Computed values

[PBEsol] InSc2Zr, (100)-oriented slab, ~13 Å slab cut parallel to {110} of the tetragonal parent structure, with Er occupying the outermost Sc sites (remark: doubtful): magnetic moment per atom = 0.24 μ_B/atom